First-principles data

amorphous HfO2 with 6.7 OH per nm², surface O atom (bonded to 2 Hf, and to Hf of the adsorbate; 1.4 Å below the adsorbate-free surface's top heavy atom) beside the adsorbed product of the step O-Hf(NEtMe)3* + H2O → O-Hf(NEtMe)2(OH)* + HNEtMe (earlier: Hf(NEtMe)4 binds at O-H and loses NEtMe as HNEtMe), coverage 0.84 per nm² by r²SCAN+rVV10 (remark: one small patch, and a learned potential made the glass; the product may have lower forms) => shortest bond length O-Hf 2.05 Å, longest bond length O-Hf 2.09 Å, bond length O-Hf (to the adsorbate) 2.12 Å